Q: What does HSE06+BSE give for LaTiBiO6 (P312) (on the lattice of LaZrBiO6) (remark: doubtful)?
A: The exciton binding energy (lowest direct state) is 0.633 eV, the lowest bright exciton energy is 2.762 eV and the index of refraction at 589 nm (excitons included) is 2.462.

Task: estimate the PBEsol result for La2HfZrO7 (Cm) (under an applied pressure of 10 GPa).
Answer: static dielectric constant ε_0 24.7

Task: estimate the r2SCAN result for alpha-ThSi2-type LaGe2 (I41/amd).
Answer: a 4.303 Å, lattice parameter c 15.62 Å, ρ_calc 6.526 g cm⁻³, mean nearest-neighbor separation 2.794 Å, shortest Ge–neighbor distance in the first coordination shell 2.541 Å and maximum first-shell bond length around germanium 2.554 Å
When LaGe2 (I41/amd) is measured, a = 4.321, c = 14.209 Å (α-ThSi2 type) and the density is 7.059 g/cm³ (α-ThSi2 type, pycnometric).

Task: estimate the LDA result for LaPdTe (P-6m2).
Answer: DOS within ~0.2 eV of E_F 0.843 states/eV per atom and Fermi-surface average of v_F 3.133 10⁵ m/s

Task: estimate the PET-MAD-S 1.6 (machine-learned potential) result for In5P2AsSb2 (R3m).
Answer: modulus of rigidity (Hill average) 24.35 GPa, VRH Young's modulus 63.28 GPa, second-order elastic constant C11 87.62 GPa, second-order elastic constant C12 35.71 GPa, second-order elastic constant C13 31.39 GPa and second-order elastic constant C33 101.0 GPa

Task: estimate the HSE12 result for BaSrCa2Cu (P4/mmm).
Answer: DOS within ~0.2 eV of E_F 0.686 states/eV per atom

Task: estimate the SevenNet-l3i5 (machine-learned potential) result for Tl2ZrF6 (P-3m1) (ε_biax = +3% in the (0001) plane).
Answer: average volume per atom 20.1 Å3/atom

Task: estimate the r2SCAN result for GaAl2B2As5 (Imm2).
Answer: formation enthalpy -0.21 eV per atom